Computed values

LiBaBi in P63/mmc, neutral missing Li atom, 24-atom cell / TPSSh (remark: doubtful) / net spin moment of the cell 0.250 μB / largest spin moment on one atom 0.032 μB
Ti6ZnTe2 in P-62m / PET-MAD-S 1.6 (machine-learned potential) / lowest optical phonon at the zone centre (negative if imaginary) 103.3 cm⁻¹
SrCuInSe3(0 1 0) in P21/m, 8.1 Å film / r²SCAN / ionization potential 5.2 eV
InGaSe3 in Cmc21, sheet, 2 layers / N12 / ionization potential 5.9 eV
GdFe2B2 in I4/mmm / HSE06 / calculated band gap 0.0 eV
WMoIrAg, (001) film, about 10 Å thick (on the ordered crystal's own axes), with Ta for the outermost Mo / PBEsol / mean distance to the nearest neighbour 2.716 Å / height between the outermost atoms 7.959 Å / distance from a replaced site to the nearest atom of the rest of the film 2.704 Å
titanite-type CaGe2O5 in C2/c / HSE12s / calculated widest gap near the Fermi level 5.066 eV / calculated gap between filled and empty levels 5.066 eV
HfTaVC2 in R3m / MACE-MPA-0 (machine-learned potential) / lowest optical phonon at the zone centre (negative if imaginary) 86.46 cm⁻¹
FrNbF6 in R-3 / PET-MAD-S 1.6 (machine-learned potential) / shear modulus (Hill average) 8.09 GPa / Young's modulus (Hill average) 20.84 GPa / elastic constant C11 32.48 GPa / elastic constant C12 15.42 GPa / elastic constant C13 7.14 GPa / elastic constant C33 26.08 GPa
Ac4Cu4O4Se3S in I4mm / PBEsol / mean electron effective mass 0.28 electron masses
ordered Ga0.875Al0.125Sb in R3m, neutral missing Sb atom (site 7 of 8), 48-atom cell / HSE06 / calculated gap between filled and empty levels 0.000 eV
CdZnSe2 in I-42d, neutral Se interstitial, 32-atom cell, from the pure elements / LDA (remark: doubtful: it includes the strain energy of another functional's geometry) / formation energy 1.2 eV
AgBi3O4Br2(1 1 0) in Amm2, 7.8 Å film / r²SCAN / electron affinity 3.2 eV
Mg3Pt12Ag in P4/mmm, neutral Mg-on-Pt antisite (site 3 of 5), 32-atom cell, from the pure elements / r2SCAN+SOC (remark: doubtful: it includes the strain energy of another functional's geometry) / formation energy -0.8 eV
HfTa2Nb2C5 in C2/m, substitutional Si impurity at the C site (next to 1 Hf, 2 Nb and 3 Ta), 1 in 15 / r²SCAN / density of states within about 0.4 eV of the Fermi level 0.313 states/eV per atom
yttrium monoaluminate perovskite, substitutional Ti impurity at the Al site, 1 in 8 / r²SCAN / net spin moment of the cell 1 μB / largest spin moment on one atom 0.692 μB
YScGe2(0 1 0) in Pmc21, 11.1 Å film / SOGGA / work function 3.4 eV
CrMnCoSi in F-43m, neutral Mn antisite on the Si site, 32-atom cell, from the pure elements / PBEsol (remark: doubtful) / formation energy 1.8 eV
ZrInSn(0 0 1) in Cmcm, 6.2 Å film / r²SCAN / surface energy 1.2 J/m²
Au2Ag in Pnma / vdW-DF-C09 / formation energy 0.0 eV per atom
Fe5Pt5Pd2, (100) film, about 12 Å thick (on the ordered crystal's own axes), with Co for the outermost Fe / PBEsol / net magnetic moment 1.3 μB per atom
Pt3In2 in P63/mmc, substitutional Bi impurity at the Pt site, 1 in 24 / r2SCAN+D3(BJ) (remark: doubtful: it includes the strain energy of another functional's geometry) / substitution energy 2.2 eV
MnPd3Ga2 in P4/mmm / HSE06 / calculated band gap 0.0 eV
Nb2Pt9Au in P4/mmm, neutral Pt vacancy (site 1 of 4), 24-atom cell, from the pure elements / r2SCAN+SOC (remark: doubtful: it includes the strain energy of another functional's geometry) / formation energy 1.1 eV
HfNiGe(10-10) in P63mc, 14.0 Å film / SevenNet-0 (machine-learned potential) / surface energy 1.8 J/m²
Ti8SiGeC4S2 in Imm2 / vdW-DF3-opt2 (remark: doubtful: it includes the strain energy of another functional's geometry) / formation energy -1.2 eV per atom
silicon(IV) selenide in P21/c, substitutional Re impurity at the Si site (site 2 of 2), 1 in 8 / HISS / calculated widest gap near the Fermi level 1.690 eV / calculated gap between filled and empty levels 1.690 eV / net spin moment of the cell 1 μB / largest spin moment on one atom 0.650 μB [experiment: undoped SiSe2 (phase not stated): band gap = 2.4 eV]
Sc5As4Se in I4/m, neutral missing Sc atom (next to 4 As and 2 Se), 30-atom cell, from the pure elements / r2SCAN+SOC (remark: doubtful: it includes the strain energy of another functional's geometry) / formation energy 3.7 eV
Cr2Se2ClI in Pmm2, substitutional S impurity at the I site, 1 in 4 / TASK (remark: doubtful) / net spin moment of the cell 23 μB / largest spin moment on one atom 3.438 μB
ScTiN in Pnma / PET-OMAD-S (machine-learned potential) / formation energy -1.4 eV per atom
Sr2CaPbSe4 in P2/m, neutral Ca antisite on the Pb site, 32-atom cell / HSE06 / calculated widest gap near the Fermi level 3.108 eV / calculated gap between filled and empty levels 3.108 eV
Ti4GaSn in P-6m2 / PBEsol / lowest optical phonon at the zone centre (negative if imaginary) 76.49 cm⁻¹